DFT results

| Formula | System | Functional | Remark | Result |
|---|---|---|---|---|
| hydroxylated (101) face of α-cristobalite SiO₂ with 4.9 OH nm⁻² present as single silanols | band of the bend of OH bonded to Si (mixed with the Si-O stretch of OH bonded to Si; motion of the slab's own bonds; 3 modes per cell) at the reacting site before the step O-HfBr3* + H2O → O-HfBr2(OH)* + HBr (earlier: HfBr4 binds at O-H and loses Br as HBr), A_cell = 1.6 nm² | PBEsol | such values missed their lab check in r2SCAN+rVV10; less sure, as it couples to atoms that were held | harmonic wavenumber (intensity-weighted mean) 860 cm-1 |
| amorphous HfO2 with 6.7 OH per nm² | band of the O-H stretch of hydrogen-bonded OH bonded to two Hf (the lower in wavenumber of 2 such; one mode per cell) at the reacting site after the step O-H* + O-HfCl3* → (O)2HfCl2* + HCl (earlier: HfCl4 binds at O-H and loses Cl as HCl), 1.2 nm² cell | rev-vdW-DF2 | such values missed their lab check in r2SCAN+rVV10; one small patch, and a learned potential made the glass; the product may have lower forms | harmonic wavenumber 3405 cm-1 |
| clean Ru(0001) | band of the umbrella of CH3 bonded to three Ru (one mode per cell) at the reacting site after the step InMe3 → InMe2* + Me*, A_cell = 1.0 nm² | rev-vdW-DF2 | such values missed their lab check in r2SCAN+rVV10; the product may have lower forms | harmonic wavenumber 1158 cm-1 |
| β-Si3N4(0001) with 6.0 NH2 and 6.0 NH per nm² | band of the C-H stretch of CH bonded to two C and Ru (the lower in wavenumber of 2 such; 2 modes per cell) at the reacting site after the step Ru(chd)(CO)3 → Ru(chd)(CO)2* + CO (chd = 1,3-cyclohexadiene), 1.5 nm² cell | r2SCAN+rVV10 | such values missed their lab check in r2SCAN+rVV10; the product may have lower forms | harmonic wavenumber (intensity-weighted mean) 3106 cm-1; anharmonic wavenumber (Morse estimate) 2975 cm-1; harmonic wavenumber with D in place of H 2288 cm-1 |
| Si(100)-(2×1):H with one H bonded to each Si of every dimer | band of the symmetric C-H stretch of CH3 bonded to C (one mode per cell) at the reacting site after the step Si-H* + Ru(EtCp)(dmpd) → Si-Ru(EtCp)* + Hdmpd (dmpd = 2,4-dimethylpentadienyl), A_cell = 1.2 nm² | r2SCAN+rVV10 | the product may have lower forms | harmonic wavenumber 3013 cm-1; anharmonic wavenumber (Morse estimate) 2885 cm-1; harmonic wavenumber with D in place of H 2166 cm-1 |